Simulation summary

Ti₂NbIr₉ (#164) / MS1 (remark: doubtful: it includes the strain energy of another functional's geometry) / energy of formation: -0.7 eV/atom
ZnNiP (P4/nmm) / GGA-PBEsol / energy of formation: -0.4 eV/atom
TiAgZnCd (#99) / LAK / energy of formation: 0.0 eV/atom
bismuth selenide (#164) / rVV10 / energy of formation: -0.4 eV/atom; vs measured: Bi2Se3 (R-3m): formation enthalpy = -140.2 kJ/mol (298 K)
Cu₂Sn (#225) / GGA-PBEsol / energy of formation: 0.3 eV/atom
Pt₂CuAl (#225) / DFT-LDA / energy of formation: -0.7 eV/atom
NaGeSb (R3m) / GGA-PBEsol / energy of formation: -0.2 eV/atom
Cs₂LaBiTe₄ (#10) / r2SCAN+D4 (remark: doubtful: it includes the strain energy of another functional's geometry) / energy of formation: -1.2 eV/atom
Tl₂SnZn₂Te₄ (#12) / HSE / energy of formation: -0.4 eV/atom
HgPbF₆ (#148) / HSE (remark: doubtful: it relaxed to a cell whose proportions differ from the given one's by over 8%) / energy of formation: -1.8 eV/atom
CaZrP₂O₈ (#12) / MACE-MPA-0+D3(BJ) (machine-learned potential) / energy of formation: -3.0 eV/atom
Cd6SSe5 (P3m1) / r²SCAN / energy of formation: -0.8 eV/atom